We ran r2SCAN meta-GGA on BaGa2O4 (barium gallate) (space group Ama2) and found that its energy spacing of the two uppermost valence bands is 0.00 eV.

We ran HSE06 hybrid DFT on BaAg2F8 (space group I422) and found that its calculated minimum direct band gap is 3.87 eV and its bandgap calculated with spin–orbit coupling (SOC) is 3.74 eV.

We ran r2SCAN meta-GGA on AgGa3(BO3)4 (space group R32) and found that its calculated band gap in the semiconducting spin channel is 5.08 eV.

We ran r2SCAN meta-GGA on Ba3Mg4Ga4 (space group Immm) and found that its magnesium electric field gradient (V_zz) is -0.37 ×10²¹ V/m², its η of the EFG at Mg is 0.24, its Mg quadrupolar coupling magnitude is 1.80 MHz and its highest zero-field quadrupole resonance frequency of the Mg nuclei is 0.535 MHz.

When CsTi2Cl7 (space group P2/c) is calculated with HSE06 hybrid DFT, the maximum absolute site-projected moment within Ti spheres is 0.79 μ_B.

When alpha-lithium hexafluoroaluminate is calculated with r2SCAN meta-GGA, the energy spacing of the two uppermost valence bands is 0.00 eV.

We ran r2SCAN+U on FeCrV2O8 (space group C2/m) and found that its ratio of bulk modulus to shear modulus is 2.67, its longitudinal speed of sound is 7.75 km/s, its transverse acoustic velocity is 3.87 km/s, its average speed of sound is 4.34 km/s, its Debye temperature is 565 K and its κ_min is 1.6 W m⁻¹ K⁻¹.

We ran HSE06 hybrid DFT on KCeTiO4 (space group P4/nmm) and found that its calculated band-gap energy is 1.77 eV.